| Crystal | Symmetry | System | Method | Remark | Result |
|---|---|---|---|---|---|
| a-Ga-Zn-O (cation ratio Ga:Zn = 1:1) | - | Ga atom (with a share of the trapped electrons; neighbours O at 1.96, 1.97 and 1.97 Å; nearest metal Zn at 2.41 Å; 2.56 Å from the defect) at interstitial H (charge -1; as a hydroxyl; nearest metals Zn at 2.4 Å, Ga at 2.5 Å, Ga at 2.6 Å, Zn at 2.7 Å and Ga at 3.0 Å) | DFT (r2SCAN) | a learned potential made the glass; metals trap two of the electrons; includes a lasting rearrangement of the glass | gain of s electrons in the atom's sphere (relative to the same atom without the defect) 0.14 |
| InGaZnO$_4$ (R3m) with [Ta_Ga] = 4.9×10²⁰ cm⁻³ (4% of all Ga sites) | - | crystalline, separate Ga and Zn layers, periodic dopants (q = 0), undoped r2SCAN cell, w/o SOC | DFT (r2SCAN) | not checked against measurements | band velocity relative to the undoped band's (corrected for the array's band folding, at the Fermi surface) 0.99; spectral weight kept by the unfolded band (at the Fermi surface) 98 %; share of the band on Ta (at the Fermi surface) 0.4 %; share of the band on the replaced atom before doping (at the Fermi surface) 0.6 % |
| amorphous InGaZnO4 (cooled at 270 K/ps) | - | Ga atom (bonded to 4 O; 3.21 Å from the defect) at interstitial H (charge +1; as a hydroxyl; nearest metals Zn at 2.6 Å, In at 2.6 Å, In at 2.7 Å, Zn at 2.9 Å and Ga at 3.2 Å) | DFT (r2SCAN) | not checked against measurements; a learned potential made the glass; includes a lasting rearrangement of the glass; without the cell's charged background, about 0.2 eV higher per unit of positive charge; with the core hole its sign may differ | initial-state Ga 1s binding-energy shift (relative to its element's mean in the defect-free film) 0.29 eV; initial-state Ga 1s binding-energy shift (relative to the same atom without the defect) 0.06 eV |
| free-standing ZrO$_2$ slab (parent phase: polar orthorhombic Pca21, orientation: (001), cation layers: 6) | - | polar axis ∥ c, per 1×2 cell of 53 Å²: 2 OH⁻ on the positive face, 2 H⁺ on the negative face, 1 Zn-for-Zr substitutions, 1 O vacancy, with Zn in the surface cation layer at the positive end of the polarization | LDA on r2SCAN+rVV10 geometries | not checked against measurements; the doped film is only metastable; sensitive to the arrangement of H | change on doping in the vacuum-level step (polarization's positive face minus polarization's negative face) 0.64 eV |
| intermediate in the gas-phase exchange of ligands between IrCl3 and SiH2Cl2 to give IrHCl2 and SiHCl3 | - | triplet, whose only reacting bonds are the old Ir-Cl and the new Ir-H | r2SCAN-D4//ωB97X-D3(BJ) | not checked against measurements; strong spin-orbit coupling is left out | enthalpy at 298 K relative to the separated reactants -128.2 kJ/mol |
| gaseous SiCl3(hfac) | - | name: trichloro(hexafluoroacetylacetonato)silane | binary-encounter-Bethe (BEB) theory on Hartree-Fock orbitals with an ωB97M-V threshold | not checked against measurements | total electron-impact ionization cross section at 12 eV 0.123 Å²; total electron-impact ionization cross section at 15 eV 1.20 Å²; total electron-impact ionization cross section at 20 eV 4.79 Å²; total electron-impact ionization cross section at 30 eV 12.5 Å²; total electron-impact ionization cross section at 50 eV 20.9 Å²; total electron-impact ionization cross section at 70 eV 24.0 Å² |
| amorphous SiO2 with 4.1 OH per nm² | - | reaction O-H* + O-BF2* → (O)2BF* + HF (later ligand exchange; following O-H* + BF3 → O-BF2* + HF; the grafted B is bonded to one O and one OH of the surface), 1.45 nm² cell | r2SCAN+rVV10 | not checked against measurements; one patch of a glass that a learned potential made | reaction energy (to the separated products) 0.87 eV; reaction energy (to the separated products, at the best site found) 0.68 eV; reaction energy (to the adsorbed products, before desorption) 0.38 eV; desorption energy of the gaseous product 0.49 eV |
| monoclinic O$_2$Zr | - | zirconium-site lead (PbZr), net spin moment: 1 μB for charge -1, 0 μB for charge -2 | DFT (r2SCAN) | one charge is never the lowest (negative U); such energies were too low in their lab check | vertical emission energy if radiative (electron capture at charge -1) 1.02 eV; vertical photoionization energy (electron release from charge -2) 2.81 eV |
| amorphous In-Ga-Zn-O (In:Ga:Zn = 3:2:1) | - | Ga atom (bonded to 4 O; 2.79 Å from the defect) at interstitial H (charge +1; as a hydroxyl; nearest metals In at 2.6 Å, In at 2.7 Å, In at 2.7 Å, Ga at 2.8 Å and In at 3.0 Å) | DFT (r2SCAN) | such values missed their lab check; a learned potential made the glass | quadrupole coupling C_Q of ⁷¹Ga 22.9 MHz; field-gradient asymmetry η 0.68 |
| α-Al$_2$O$_3$ | R$\bar{3}$c, rhombohedral | zinc–zinc defect pair (ZnAl–ZnAl), charge -1, spin 1/2, about C1 symmetry, nucleus: O with 3 Al at 1.82 to 1.95 Å and 1 Zn at 2.15 Å, 2.78 Å from the atom with the most spin | hybrid DFT (HSE06) | HSE06, which gave the structure, may spread the hole too far | isotropic ¹⁷O hyperfine coupling a -10.9 MHz; axial ¹⁷O hyperfine coupling b (A∥ = a + 2b) -13.4 MHz; net spin on the atom (in its Voronoi cell) 0.076 electrons; net s spin on the atom (in its PAW sphere) 0.002 electrons; net p spin on the atom (in its PAW sphere) 0.068 electrons |
| zinc-blende GeSi | F$\bar{4}$3m, cubic | silicon-site silver (AgSi), chemically ordered alloy, spin-1 defect in charge state +1 with nearly Cs symmetry | r2SCAN on HSE06 geometries | - | net spin on all the Ag atoms 0.26 electrons; net spin on all the Ge atoms 1.22 electrons; net spin on all the Si atoms 0.52 electrons |
| β-Ga$_2$O$_3$ (010), clean surface | - | reaction Ga* + 3 HCl(g) + 2 N2H4(g) → Ga vacancy holding 3 H + GaCl3(N2H4)2(g) at a top Ga atom (originally bonded to 3 O), simulation cell with a 1.37 nm² cross-section parallel to the surface | RPBE//r2SCAN+rVV10 | not checked against measurements; the surface is metastable, as it has a lower form | overall reaction energy per atom removed -5.45 eV |
| wurtzite AlN | P6$_3$mc, hexagonal | sulfur–carbon defect pair (SN–CN), most stable configuration of each charge state | DD-r2SCAN | the pair may not be bound; not checked against measurements | transition level above valence band (+2/+1) 0.73 eV; pressure coefficient of the transition level's height above the valence band (+2/+1) 11 meV/GPa; pressure coefficient of the transition level's depth below the conduction band (+2/+1) 33 meV/GPa |
| 3C-SiC(001)-2×1 with H on all other surface sites | - | reaction SiH2Cl2(g) → SiHCl2* + H* (dissociative adsorption) at the two atoms of one dimer (bare Si and bare Si), cell cross-section 1.52 nm² parallel to the surface | r2SCAN+rVV10 | - | zero-point correction to the activation barrier (from the adsorbed state) -0.01 eV; zero-point correction to the transition-state energy (relative to the separated reactants) 0.01 eV; zero-point correction to the adsorption energy before reaction 0.02 eV; zero-point correction to the reaction energy (from the separated reactants to the product) 0.07 eV |
| surface step CHCCHO* + O* → CHCCO* + OH* on the (100) face of rhodium | - | - | r2SCAN+rVV10//rev-vdW-DF2 | the same calculation in rev-vdW-DF2 missed its lab check | activation barrier from the separately adsorbed reactants 1.48 eV |
| amorphous In-Ga-Zn-O (In:Ga:Zn = 2:3:1) | - | O atom (bonded to 1 Ga and 3 Zn; 3.33 Å from the defect) at an O vacancy with one H 2.5 Å away (charge -1; as H on metal; the missing O was bonded to 2 Ga and 1 Zn; the metals nearest to the vacant site are Ga at 1.4 Å, Zn at 1.6 Å, Ga at 2.9 Å, Ga at 3.4 Å and Zn at 3.4 Å) | DFT (r2SCAN) | such values missed their lab check; a learned potential made the glass; metals trap two of the electrons, and in HSE06 such forms are almost never as stable as charge +1 | quadrupole coupling C_Q of ¹⁷O 2.30 MHz; field-gradient asymmetry η 0.58 |
| diamond cubic Si | - | fluorine–selenium defect pair ($\mathrm{F_{i}}$–$\mathrm{Se_{Si}}$), charge 0, spin 1/2, about Cs symmetry, nucleus: Se with 3 Si at 2.41 to 2.42 Å and 1 F at 2.50 Å, part of the defect, 2.42 Å from the atom with the most spin | r2SCAN on HSE06 geometries | probably depends on the cell's size; sensitive to the k-mesh | net spin on the atom (in its Voronoi cell) 0.032 electrons |
| bare (110) facet of InP | - | band of the Hf-P stretch of P bonded to Hf and three In (mixed with the symmetric Hf-Cl stretch of Cl bonded to Hf and In; motion of the slab's own bonds; one mode per cell) at the reacting site after the step HfCl4 → HfCl3* + Cl*, cell covering 1.5 square nanometres | r2SCAN+rVV10 | noisy force constants; the product may have lower forms | Cartesian force constant between the bond's two atoms (along the bond) 9.6 eV/Å²; share of the named motion in the band 44 % |
| oxidation of the Ge–Si bond in the SiGe cluster model GeH(SiH$_3$)(OH)-SiH$_3$ by H$_2$SO$_5$ in aqueous solution | - | concerted oxidation pathway, 3 extra explicit waters, 1 mol L⁻¹ pre-associated etchant | ωB97M-V/SMD//B3LYP-D4 | this method missed its lab check; the change with temperature is unreliable; ωB97M-V's barriers for Ge and SiGe are far above those from measured etch rates | Gibbs energy barrier at 80 °C (largest rise from the reactants or any minimum reached first) 91.1 kJ/mol; log10 of the Eyring rate per bond in s⁻¹ (80 °C, 1 mol/L of preassociated etchant) -0.6; Gibbs energy barrier at 130 °C (largest rise from the reactants or any minimum reached first) 100.6 kJ/mol; log10 of the Eyring rate per bond in s⁻¹ (130 °C, 1 mol/L of preassociated etchant) -0.1 |
| CW | P$\bar{6}$m2, hexagonal | WC structure, sheared on the (0001) plane in the [1$\bar{1}$00] direction with 8 GPa superimposed hydrostatic pressure, other stresses relaxed, stress and strain measured from the pressurized state | RPBE | not checked against measurements | ideal shear strength (first peak of the true stress) 35.8 GPa; engineering shear strain at the peak stress 15.7 % |
| zinc-blende CdTe | F$\bar{4}$3m, cubic | hydrogen–vacancy defect pair ($\mathrm{H_{i}}$–$\mathrm{Vac_{Te}}$), most stable configuration of each charge state | DFT (r2SCAN) | not checked against measurements | lowest principal value of the elastic dipole (positive if it expands the crystal) (charge +1, Fermi level at the valence band top) -4.3 eV; middle principal value of the elastic dipole (positive if it expands the crystal) (charge +1, Fermi level at the valence band top) 1.3 eV; highest principal value of the elastic dipole (positive if it expands the crystal) (charge +1, Fermi level at the valence band top) 1.9 eV |
| wurtzite Al$_{0.67}$Sc$_{0.33}$N(0001) capacitor with short-circuited Pt(111) electrodes | - | thickness 8 cation planes, zigzag-ordered alloy, fcc Pt electrode strained to the film, abrupt single-domain model, top-interface electrode layer adjacent to the film made entirely of Al, polarization oriented away from the top interface | RPBE on r2SCAN+rVV10 geometries | the same calculation in HSE06 missed its lab check; an electrode reconstructed | electron barrier (interface that the polarization points away from) 1.92 eV; electron barrier (interface that the polarization points toward) 1.96 eV; hole barrier (interface that the polarization points away from) 1.07 eV; hole barrier (interface that the polarization points toward) 1.03 eV |
| otherwise uncovered (110) surface of InSb | - | reaction PH3(g) + Cl* → PH2* + HCl(g) (exchange with a surface group; the molecule's H atom bonds to the surface group's Cl atom, and the rest of the molecule stays on the surface) at a surface In atom, H on an adjacent Sb, 1.80 nm² surface cell | RPBE//r2SCAN+rVV10 | not checked against measurements | adsorption energy before reaction (negative if bound) -0.24 eV; reaction energy (from the separated reactants to the separated products) 0.97 eV; reaction energy (from the separated reactants to the separated products, at the best site found) 0.76 eV; reaction energy (from the separated reactants to the adsorbed products, before desorption) 0.89 eV; desorption energy of the gaseous product 0.08 eV |
| rhombohedral LaAlO3 | R-3c | interstitial C, in the growth that favours it most, with chemical potentials relative to the elements of 0 eV for C | r2SCAN with HSE06 band edges | a lower state may be missing; an unsure finite-size correction; not checked against measurements | formation energy with Fermi level at valence band top (charge +4) -3.34 eV |
| amorphous In-Ga-Zn oxide (In:Ga:Zn = 1:4:1) | - | Ga atom (neighbours O at 1.89, 1.93, 1.98, 1.99 and 2.00 Å; nearest metal Ga at 2.86 Å; 2.42 Å from the defect) at interstitial H (charge +1; as a hydroxyl; nearest metals Ga at 2.4 Å, In at 2.8 Å, Ga at 2.8 Å, Ga at 3.0 Å and In at 3.1 Å) | HSE06 ΔSCF on r2SCAN geometries | not checked against measurements; a learned potential made the glass; without the cell's charged background, about 0.2 eV higher per unit of positive charge | core-level Ga 2p binding-energy shift (relative to its element's mean in the defect-free film) 0.19 eV |
| HCHO(ads) → HCO(ads) + H(ads) on Mo(110) at a F precoverage of 10.7 nm⁻² | - | 1.12 nm² of surface per periodic cell | rev-vdW-DF2 | not checked against measurements; the layer rearranges into a higher form than its reference, and a lower one may exist; the layer has a lower arrangement that the search missed | reaction energy (each species adsorbed separately) -0.48 eV |
| SiO$_2$ on InGaZnO$_4$ (both amorphous) | - | interstitial O (charge -2; 3.6 Å into the amorphous InGaZnO4 from the interface; nearest its centre are O at 0.0 Å, Zn at 2.1 Å and In at 2.1 Å) in a stack | PBEsol on HSE06 geometries | atoms' shifts narrowly missed their lab check; one small model of the interface; includes a wider rearrangement of the stack | initial-state Zn 2p binding-energy shift caused by the defect (one atom 2.1 Å from the defect's centre) -0.77 eV; initial-state In 3d binding-energy shift caused by the defect (mean over 2 atoms 2.1 Å from the defect's centre) -0.85 eV; initial-state In 3d binding-energy shift caused by the defect (one atom 2.2 Å from the defect's centre) -0.60 eV; initial-state O 1s binding-energy shift caused by the defect (one atom 2.5 Å from the defect's centre) -1.04 eV; initial-state O 1s binding-energy shift caused by the defect (one atom 2.7 Å from the defect's centre) -0.92 eV; initial-state O 1s binding-energy shift caused by the defect (one atom 2.8 Å from the defect's centre, the 4th highest in value of 4 sorts there) -0.97 eV |
| reaction Ti(N(CH3)2)* + H* → Ti* + HN(CH3)2* on Si/Ti-terminated Ti5Si3(0001) | - | - | harmonic transition-state theory on RPBE//rev-vdW-DF2 | the program warned about an electronic state; the saddle is only one stage's, and another may be higher; DFT didn't follow the whole path | log10 of the forward rate constant in s⁻¹ (200 °C, per site at unit coverages) -6.7; log10 of the forward rate constant in s⁻¹ (300 °C, per site at unit coverages) -3.1; log10 of the forward rate constant in s⁻¹ (400 °C, per site at unit coverages) -0.6; log10 of the backward rate constant in s⁻¹ (300 °C, per site at unit coverages) 8.3 |
| amorphous SiO$_2$ on single-layer MoS$_2$ | - | O atom (bonded to 2 Si at 1.62 Å with an angle of 129°; 5.3 Å from the defect's centre; 6.3 Å into the amorphous SiO2 from the interface) at an O vacancy (charge 0; 2.7 Å into the amorphous SiO2 from the interface) in a stack | r2SCAN ΔSCF on HSE06+D3(BJ) geometries | atoms' shifts narrowly missed their lab check; one small model of the interface | core-level O 1s binding-energy shift (relative to the same atom without the defect) 0.01 eV |
| Si2N2O | Cmc21 | cleavage on the (100) plane, sinoite structure, axes c < b < a, a cut that shares one atomic plane's atoms between the two sides, with O outermost on both sides, reconstructed in a cell of 7.33 × 7.33 Å at 97° | r2SCAN+rVV10 on r2SCAN geometries | not checked against measurements; may depend on the slab's thickness; the clean faces are a reconstruction, which may need heat to form; the slab may have begun to change phase, so it may depend on the thickness | relaxed work of separation (both faces together, for the lowest structure found in r2SCAN) 4.55 J/m² |
| non-crystalline GeSe$_2$ | - | reaction Ge-Se + H2O → Ge-OH + H-Se of one molecule with one Ge-Se bond, one typical site, d(Ge–Se) = 2.4 Å, ∠Ge–Se–Ge = 101°, attacked Ge coordination 4 Se, leaving Se coordination 2 Ge, molecule not yet present | r2SCAN+rVV10 | a learned potential made the glass | Bader charge of the attacked Ge 0.99 e; Bader charge of the leaving Se -0.55 e |
| amorphous In-Ga oxide (In:Ga = 1:2) | - | Ga atom (bonded to 4 O at 1.85 to 1.86 Å), defect-free, quenched sample 8 | r2SCAN with semicore states | such values missed their lab check; a learned potential made the glass | quadrupole coupling C_Q of ⁷¹Ga -7.9 MHz |